DFT results

With transition-state theory on r2SCAN+rVV10, we obtain for the reaction Ru(tmm)(CO)3 → Ru(tmm)(CO)2* + CO* (Ru(tmm)(CO)3 = tricarbonyl(trimethylenemethane)ruthenium) at a full inhibitor layer of phenol (bound by phenol → C6H5O* + ½ H2; 2.5 per nm²), less one molecule per cell, on bare Ru(0001) (1.57 nm² cell, gas at 10 Pa) (remark: not checked against measurements; with estimated vibrations) an Arrhenius activation energy of the surface reaction starting from the adsorbed state at 250 °C of 0.30 eV, a log10(A / s⁻¹) for the reaction from the adsorbed state at 250 °C of 13.1, a decadic logarithm of the rate coefficient in s⁻¹ for reaction out of the adsorbed state at 250 °C of 10.2, a log10 of the rate constant of the reverse reaction in s⁻¹ at 250 °C of 12.3 and a log10 of the forward turnover frequency in s⁻¹ at 250 °C, neglecting the reverse reaction of 4.2.

Calculations on the reaction Ru(tmm)(CO)3 → Ru(tmm)(CO)2* + CO (Ru(tmm)(CO)3 = tricarbonyl(trimethylenemethane)ruthenium) at a full inhibitor layer of phenol (bound by phenol + OH* → C6H5O* + H2O; 4.1 per nm²), less one molecule per cell, on amorphous SiO2 with 4.1 OH per nm² (1.45 nm² cell) with ωB97M-V//r2SCAN+rVV10 (remark: not checked against measurements; from a constrained structure, not a true saddle; one patch of a glass that a learned potential made; the constraint may raise the top; the slab has a lower form) yield an E_TS relative to the separated reactants of 1.67 eV, an energy barrier with respect to the adsorbed state of 2.38 eV and a shift of the transition-state energy by the inhibitor, inhibited less uninhibited surface, each at its best site of 0.83 eV.

Calculations on Mo(C6H6)2 adsorbed on Cu(111) (clean surface) (0.88 nm² periodic slab model) with optB88-vdW//r2SCAN+rVV10 (remark: not checked against measurements; a structure isn't fully relaxed) yield an adsorption energy for molecular (undissociated) adsorption, negative if favorable of -1.07 eV.

With transition-state theory on optB88-vdW//r2SCAN+rVV10, we obtain for the reaction TiBr4 → TiBr3* + Br* at a full inhibitor layer of butanethiol (bound by BuSH → C4H9S* + ½ H2; 5.6 per nm²), less one molecule per cell, on bare TiN(100) (1.78 nm² cell, gas at 10 Pa) (remark: not checked against measurements; an unconfirmed saddle; other bonds change too; the inhibitors move aside, over an unknown barrier; the product can fall back, so it assumes a further step that takes 1 s; the reference layer relaxed to a lower form; with estimated vibrations) a base-10 logarithm of the per-site net rate in s⁻¹ at 250 °C, assuming no competing reactions of -9.7, a base-10 logarithm of the per-site net rate in s⁻¹ at 400 °C, assuming no competing reactions of -10.5 and a base-10 logarithm of the per-site net rate in s⁻¹ at 550 °C, assuming no competing reactions of -10.9.

Calculations on the reaction F* + Hf(MeCp)2Me(OMe) → Me* + Hf(MeCp)2F(OMe) (Hf(MeCp)2Me(OMe) = methoxo(methyl)bis(methylcyclopentadienyl)hafnium) on non-crystalline Al2O3 with an areal fluorine density of 7.2 atoms nm⁻² (2.22 nm² periodic slab model) with ωB97M-V//r2SCAN+rVV10 (remark: r2SCAN+rVV10 missed its lab check on barriers; a lower path may exist; an unconfirmed saddle; one patch of a glass that a learned potential made; the slab has a lower form) yield an energy barrier with respect to the adsorbed state of 1.69 eV and an E_TS relative to the separated reactants of -0.69 eV.

Calculations on H2 adsorbed on a full inhibitor layer of butyl(dimethylamino)dimethylsilane (bound by SiMe2(nBu)(NMe2) → SiC8H20N* + ½ H2; 2.0 per nm²) on bare W(110) (1.48 nm² cell) with transition-state theory on rev-vdW-DF2//r2SCAN+rVV10 (remark: r2SCAN+rVV10 missed its lab check on layers' densities and losses) yield an Arrhenius desorption activation energy of the intact molecule at 250 °C of 0.01 eV, a log10[k_des,mol (s⁻¹)] at 150 °C of 11.0, a log10[k_des,mol (s⁻¹)] at 250 °C of 11.1, a log10[k_des,mol (s⁻¹)] at 350 °C of 11.1 and a log10[k_des,mol (s⁻¹)] at 450 °C of 11.0.

With transition-state theory on r2SCAN+rVV10, we obtain for bis(acetylacetonato)dicarbonylruthenium adsorbed on Mo(110) (clean surface) (in-plane cell area 1.54 nm², pressure of the gas 10 Pa) (remark: the adsorbed molecule has a nearly broken bond) a log10(equilibrium coverage) of the molecularly adsorbed species at 250 °C, as a fraction of sites and with reactions neglected of 0.0.

With HSE06-D3(BJ)//r2SCAN+rVV10, we obtain for the reaction O-H* + Hf(OiPr)4 → O-Hf(OiPr)3* + iPrOH (Hf(OiPr)4 = tetraisopropoxohafnium) at a full inhibitor layer of (dimethylamino)trimethylsilane (bound by SiMe3(NMe2) + H* → SiC3H9* + C2H7N; 2.5 per nm²) on a-HfO2 with a surface OH coverage of 6.7 per nm² (1.19 nm² periodic slab model) (remark: not checked against measurements; a surface atom is drawn up, over an unknown barrier; one patch of a glass that a learned potential made) a final-state energy with products adsorbed, relative to reactants at infinite separation of -0.42 eV and a net reaction energy with reactants and products at infinite separation of 0.17 eV.

With transition-state theory on optB88-vdW//r2SCAN+rVV10, we obtain for the reaction [C4H12NSi]* + Ru(tmm)(CO)3 → [C4H12NSi]Ru(tmm)(CO)2* + CO (Ru(tmm)(CO)3 = tricarbonyl(trimethylenemethane)ruthenium) at a full inhibitor layer of bis(dimethylamino)dimethylsilane (bound by SiMe2(NMe2)2 + H* → SiC4H12N* + C2H7N; 2.0 per nm²), less one molecule per cell, on amorphous MoO3 with an OH density of 4.1 nm⁻², as a model of native Mo oxide (in-plane cell area 1.46 nm², pressure of the gas 10 Pa) (remark: not checked against measurements; from a constrained structure, not a true saddle; its electronic state is in doubt; one patch of a glass that a learned potential made; with estimated vibrations) a decadic logarithm of the rate coefficient in s⁻¹ for reaction out of the adsorbed state at 250 °C of -5.0.

With transition-state theory on r2SCAN+rVV10, we obtain for bis(tert-butylimido)bis(dimethylamido)molybdenum adsorbed on wurtzite CoO(0001) with 5.7 bridging OH per nm² (a model of native cobalt oxide) (1.40 nm² periodic slab model) (remark: not checked against measurements) an Arrhenius desorption activation energy of the intact molecule at 250 °C of 1.82 eV, a log10 of the pre-exponential factor for molecular desorption in s⁻¹ at 250 °C of 23.1, a log10[k_des,mol (s⁻¹)] at 150 °C of 1.5, a log10[k_des,mol (s⁻¹)] at 250 °C of 5.6, a log10[k_des,mol (s⁻¹)] at 350 °C of 8.4 and a log10[k_des,mol (s⁻¹)] at 450 °C of 10.4.

With transition-state theory on HSE06-D3(BJ)//r2SCAN+rVV10, we obtain for RuO4 adsorbed on β-Si3N4(0001) with Cl and NH coverages of 6.0 and 6.0 nm⁻² (1.50 nm² periodic slab model) (remark: not checked against measurements) a log10[k_des,mol (s⁻¹)] at 150 °C of 12.3 and a log10[k_des,mol (s⁻¹)] at 250 °C of 12.9.

With transition-state theory on ωB97M-V//r2SCAN+rVV10, we obtain for the reaction Ge-H* + HfCl4 → Ge-Cl* + HfHCl3 on Ge(100) (2×1) reconstructed surface with every dimer atom capped by one H (in-plane cell area 1.28 nm², pressure of the gas 10 Pa) (remark: r2SCAN+rVV10 missed its lab check on sticking probabilities) a base-10 logarithm of the per-site net rate in s⁻¹ at 150 °C, assuming no competing reactions of -9.8, a base-10 logarithm of the per-site net rate in s⁻¹ at 250 °C, assuming no competing reactions of -7.8, a base-10 logarithm of the per-site net rate in s⁻¹ at 350 °C, assuming no competing reactions of -6.5 and a base-10 logarithm of the per-site net rate in s⁻¹ at 450 °C, assuming no competing reactions of -5.6.